First-principles data

CH3CHCHC* → CH3CCHC* + H* on Rh(100)
functional: rev-vdW-DF2
breaking C-H bond distance at the TS: 1.51 Å
abs(ν_imag) at the TS, rigid slab: 756 cm^-1
net atomic Bader charges summed over the adsorbate in the transition state: -0.35 e
change in forward activation energy on including zero-point energy: -0.15 eV